Computed values

We ran r²SCAN on CuAgZnGa (P4mm) and found that its unscreened plasma energy of the conduction electrons is 8.45 eV, its first (lowest) plasmon energy is 13.03 eV, its plasmonic figure of merit −ε′/ε″ at 633 nm is 0.90, its solar absorptance of an opaque sample is 21 %, its light transmittance τ_v of a 10 nm layer is 17 % and its energy width ΔE of the hyperbolic window is 0.00 eV. We ran r²SCAN on ScOsB2 (Pnma) and found that its unscreened plasma energy of the conduction electrons is 2.09 eV, its lowest principal unscreened plasma frequency is 1.94 eV, its first (lowest) plasmon energy is 22.63 eV, its solar absorptance of an opaque sample is 50 %, its light transmittance τ_v of a 10 nm layer is 24 % and its energy width ΔE of the hyperbolic window is 0.00 eV. We ran r²SCAN on Ni3Al2 (P63/mmc) and found that its unscreened plasma energy of the conduction electrons is 2.47 eV, its lowest principal unscreened plasma frequency is 2.24 eV, its first (lowest) plasmon energy is 17.39 eV, its plasmonic figure of merit −ε′/ε″ at 633 nm is 0.64, its solar absorptance of an opaque sample is 36 % and its light transmittance τ_v of a 10 nm layer is 26 %. We ran r²SCAN on InPt₂Ca (P6₃/mmc) and found that its unscreened plasma energy of the conduction electrons is 5.01 eV, its lowest principal unscreened plasma frequency is 4.18 eV, its first (lowest) plasmon energy is 11.35 eV, its plasmonic figure of merit −ε′/ε″ at 633 nm is 0.41, its solar absorptance of an opaque sample is 35 % and its light transmittance τ_v of a 10 nm layer is 34 %.